Calculated properties

a-Al2O3 with OH coverage of 7.2 nm⁻², surface O atom (bonded to 3 Al; accepting an H bond from O; 2.9 Å below the adsorbate-free surface's top heavy atom) beside intact adsorbed SiCl2, surface concentration Γ = 0.90 nm⁻² | r2SCAN+rVV10 (remark: one small patch, and a learned potential made the glass; the surface is metastable, as it has a lower form; at best metastable, as a reacted form is lower; a bond of the surface opens) | shortest O–Al bond length 1.78 Å | largest bond length d(O–Al) 1.91 Å | H···A hydrogen-bond length (accepted from O) 1.74 Å